Simulation summary

According to CCSD(T)//ωB97X-D3(BJ), the gas-phase dissociation TiEtCl → TiCl + C2H5 (remark: not checked against measurements) has a bond cleavage energy at 0 K of 2.70 eV.
According to CCSD(T)//ωB97X-D3(BJ), the gas-phase dissociation HOF → OF + H (remark: not checked against measurements) has a bond cleavage energy at 0 K of 4.22 eV.
At the B2GP-PLYP-D3(BJ)//ωB97X-D3(BJ) level, the gas-phase dissociation CF3OCF3 → CF3O + CF3 (parent molecule: bis(trifluoromethyl) ether) (remark: not checked against measurements) shows a bond cleavage energy at 0 K of 4.43 eV.
At the ωB97M-V//ωB97X-D3(BJ) level, the gas-phase dissociation SbCl2I → SbClI + Cl (remark: not checked against measurements) shows a bond cleavage energy at 0 K of 3.25 eV.
At the r2SCAN-D4//ωB97X-D3(BJ) level, the gas-phase dissociation Si(OMe)2(OEt) → Si(OMe)(OEt) + OCH3 (remark: not checked against measurements) shows a bond cleavage energy at 0 K of 2.89 eV.
At the B2GP-PLYP-D3(BJ)//ωB97X-D3(BJ) level, the gas-phase dissociation Sn(O)Me2 → SnMe2 + O (remark: not checked against measurements) shows a bond cleavage energy at 0 K of 3.67 eV.
At the PBE0-D3(BJ)//ωB97X-D3(BJ) level, the reaction SiF2(SH)(g) → SiF2(g) + SH(g) (remark: not checked against measurements) shows a bond cleavage energy at 0 K of 1.96 eV.
According to ωB97M-V//ωB97X-D3(BJ), the gas-phase dissociation GaCl2(SMe) → GaCl(SMe) + Cl (remark: not checked against measurements) has a bond cleavage energy at 0 K of 4.22 eV.